DFT results

## Si<sub>3</sub>N<sub>4</sub> (amorphous, surface F: 4.3 nm⁻², surface NH: 4.3 nm⁻²), etch step H(g) → H (on the site's neighbour N), with the surface's Si-N parted (the first reaction of H• near the Si-N back bond of (*N)2SiF2; once the site has reacted with 1 HF), near the site: one N that starts bonded to Si at 1.72, Si at 1.74 and Si at 1.77 Å, 1.16 nm² cell
r²SCAN+rVV10 results
remark: one patch of a glass that a learned potential made; one site of one small amorphous model; the surface is metastable, as it has a lower form
Hirshfeld charge of the reacting H atom (at the transition state): 0.03 e